Computed values

| crystal | symmetry | case | theory | remark | maximum zone-center phonon frequency (no LO-TO splitting) [cm⁻¹] |
|---|---|---|---|---|---|
| BCo6Ge2 | P-62m | - | PET-OMat-S (machine-learned potential) | without LO-TO splitting | 606 |
| In2Mg | I4/mmm | +4.5% [110] uniaxial strain | r2SCAN | without LO-TO splitting | 184 |
| O6Sb2Sn | C2/c | - | PET-OMat-S (machine-learned potential) | without LO-TO splitting | 754 |
| FeNi4Pd2Pt | Pmmm | - | EAM (force field) | without LO-TO splitting | 267 |
| S2Sb2Se | R3m | - | r2SCAN+D3(BJ) | without LO-TO splitting | 272 |
| SbO2IF8 | P21/c | - | PET-MAD-S 1.6+D3(BJ) (machine-learned potential) | without LO-TO splitting | 830 |
| Bi2O7Pb2 | Fd-3m | - | MACE-MPA-0 (machine-learned potential) | without LO-TO splitting | 598 |
| La4SiSbS2 | Imma | - | SevenNet-0 (machine-learned potential) | without LO-TO splitting | 242 |
| Cu4HfSc5 | P4/mmm | - | PET-OMat-S (machine-learned potential) | without LO-TO splitting | 218 |
| AsBa2O6Ta | Fm-3m | - | PBEsol | without LO-TO splitting | 778 |
| Cu4MgSn2Sr | R-3m | - | SevenNet-l3i5 (machine-learned potential) | without LO-TO splitting | 300 |
| ScTa5 | C2/m | - | MACE-MPA-0 (machine-learned potential) | without LO-TO splitting | 139 |